DFT results

At the r²SCAN level, the (001) surface plane of tetragonal Y5CSe4 (I4/m, #87) shows a specific surface energy of 0.58 J/m2.
According to r²SCAN, the (001) surface of Ca2Sc3HfO8 (Pmn21) has a specific surface energy of 1.08 J/m2.
At the r²SCAN level, the (112) surface plane of tetragonal Fe3CoAl4 (P4/mmm, #123) shows a specific surface energy of 2.06 J/m2.
According to r²SCAN, the (11-3) surface plane of double perovskite LiLa2RuO6 has a specific surface energy of 1.16 J/m2.
According to r²SCAN, the (110) surface plane of orthorhombic MgHf2O5 (Cmcm, #63) has a specific surface energy of 1.02 J/m2.
According to r²SCAN, the (100) surface of MgPdSn (F-43m) has a specific surface energy of 1.12 J/m2.
At the r²SCAN level, the (111) surface plane of tetragonal TaZn2Al (P4/mmm, #123) shows a specific surface energy of 1.89 J/m2.
According to r²SCAN+U+rVV10, the (01-12) surface plane of rhombohedral Cr(HF2)3 (R-3, #148) has a specific surface energy of 0.47 J/m2.
According to r²SCAN+U, the (11-1) surface plane of monoclinic BaW2O6 (C2/m, #12) has a specific surface energy of 0.53 J/m2.
According to r²SCAN, the (210) surface plane of cubic Pr3Ru4Ge13 (Pm-3n, #223) has a specific surface energy of 1.07 J/m2.
According to r²SCAN, the (10-14) surface plane of rhombohedral Ga5Al3GeO14 (R3, #146) (remark: perhaps lowered by a distortion) has a specific surface energy of 1.47 J/m2.
According to r²SCAN, the (100) surface of MgMo6Se8 (P-1) has a specific surface energy of 0.27 J/m2.
At the r²SCAN level, the (11-21) surface plane of trigonal Zr9O2N4 (P-3c1, #165) shows a specific surface energy of 2.26 J/m2.
According to r²SCAN, the (210) surface plane of orthorhombic ZnBe3Se4 (Pmn21, #31) has a specific surface energy of 0.46 J/m2.
According to r²SCAN+rVV10, the (010) surface plane of monoclinic K19BaO(CN2)8F3 (C2, #5) has a specific surface energy of 0.32 J/m2.
At the r²SCAN level, the (101) surface plane of tetragonal BaPd4AlSi2 (P4/mmm, #123) (remark: perhaps lowered by a distortion) shows a specific surface energy of 1.03 J/m2.
At the r²SCAN level, the (100) surface plane of monoclinic Ni8In3GaN2 (P21/m, #11) (no spin) (remark: perhaps lowered by a distortion) shows a specific surface energy of 1.15 J/m2.
According to r²SCAN, the (100) surface of ZnHfTiO5 (Pmma) has a specific surface energy of 0.99 J/m2.
At the r²SCAN+rVV10 level, the (0001) surface plane of hexagonal Ca2MgTe3 (P63/mmc, #194) shows a specific surface energy of 0.67 J/m2.
At the r²SCAN level, the (10-10) surface plane of rhombohedral Nb3WOs (R-3m, #166) shows a specific surface energy of 3.07 J/m2.
According to r²SCAN, the (0001) surface plane of rhombohedral Na4Bi3TaO12 (R-3, #148) has a specific surface energy of 0.36 J/m2.
According to r²SCAN, the (010) surface plane of triclinic CuGeP14 (P-1, #2) has a specific surface energy of 0.14 J/m2.
According to r²SCAN, the (101) surface plane of orthorhombic Zr5Pt2In4 (Pnnm, #58) has a specific surface energy of 1.65 J/m2.
According to r²SCAN, the (100) surface plane of tetragonal TiNb3SiS4 (I4/mcm, #140) has a specific surface energy of 0.00 J/m2.
At the r²SCAN+rVV10 level, the (110) surface plane of monoclinic Ba5Ru2O9(O2) (C2/c, #15) shows a specific surface energy of 0.97 J/m2.
At the r²SCAN level, the (11-1) surface of Ag7NiAl8Te15I (P1) (no spin) shows a specific surface energy of 0.29 J/m2.
According to r²SCAN, the (011) surface plane of perovskite calcium hafnium oxide has a specific surface energy of 1.80 J/m2.
At the r²SCAN level, the (211) surface plane of tetragonal Mn4RuSiB2 (I4/mcm, #140) shows a specific surface energy of 2.36 J/m2.
According to r²SCAN, the (121) surface of Mg2Zn (Ibam) has a specific surface energy of 0.80 J/m2.
At the r²SCAN+rVV10 level, the (010) surface plane of orthorhombic Rb2PdAu2 (Cmce, #64) shows a specific surface energy of 0.35 J/m2.
At the r²SCAN level, the (10-10) surface plane of hexagonal ZrNbC2 (P63/mmc, #194) shows a specific surface energy of 2.31 J/m2.
According to r²SCAN, the (10-11) surface of Ca2IrSi3 (P6/mmm) has a specific surface energy of 1.10 J/m2.